Computed values

## nickel disilicide (Fm-3m, #225), -2.25% biaxial strain in (110), no Poisson relaxation
CHGNet 0.3.0 (machine-learned potential) results
E_strain: 13.03 meV per atom
average of the two in-plane principal stresses (tension taken as positive): -8.774 GPa

## chalcopyrite zinc germanium diarsenide
PBEsol on HSE06 bands+SOC results
300 K electron mobility averaged over x, y and z: 16300 cm² V⁻¹ s⁻¹
electron mobility in the ab plane at 300 K: 15770 cm² V⁻¹ s⁻¹
μ_e,∥c (300 K): 17370 cm² V⁻¹ s⁻¹
μ_p at 300 K (isotropic average): 781.8 cm² V⁻¹ s⁻¹
hole mobility perpendicular to the c axis at 300 K: 652.0 cm² V⁻¹ s⁻¹
μ_h along c at 300 K: 1041 cm² V⁻¹ s⁻¹
measured: hole mobility = 23 cm²/(V s) (4e+18 carriers per cm³, p-type), hole mobility = 23 cm²/(V s) (chalcopyrite)

## InGa2AlSb4 (P-42m), +2% biaxial strain in the (001) plane, other dimensions held
LDA results
computed band-gap energy: 0.00 eV

## CaCd3ZnTe5 (R3m, #160)
PET-OMat-S (machine-learned potential) results
volume: 36.5 Å3/atom

## HfTaF6 (Fm-3m, #225)
vdW-DF3-opt2 results
remark: doubtful: a missing or small moment may come from starting with too little spin, or none
volume: 17.6 Å3/atom

## Cd2SrWO6 (C2/m, #12)
r²SCAN results
cell length a: 9.961 Å
cell length b: 5.909 Å
length of lattice vector c: 5.644 Å
crystallographic density D_x: 7.110 g/cm³
average nearest-neighbor distance: 2.019 Å
conventional unit cell angle β: 123.6 °

## Ca2BiSbO6 (C2/m), on the lattice of Ca2InSbO6
HSE06 results
min. optical phonon freq. at Γ (imag. as negative): -62.54 1/cm

## Rh3PtGa2 (P2/m, #10)
TPSS results
remark: doubtful: it includes the strain energy of another functional's geometry
E_form: -0.51 eV per atom

## Li2MgZnBi2 (P-4m2)
PET-OMat-S (machine-learned potential) results
E_form: -0.28 eV per atom

## W2Mo2S7Se (P3m1)
PET-OMAD-S+D3(BJ) (machine-learned potential) results
G_H: 52.80 GPa
E_VRH: 130.1 GPa
C11: 245.7 GPa
C12: 66.91 GPa
C13: 20.83 GPa
C33: 102.3 GPa

## Hf2TiSe3Te3 (P3m1, #156)
r²SCAN+D3(BJ) results
volume: 26.9 Å3/atom

## Rb2K3AgO2Te (Pmm2, #25)
SevenNet-0 (machine-learned potential) results
volume: 32.4 Å3/atom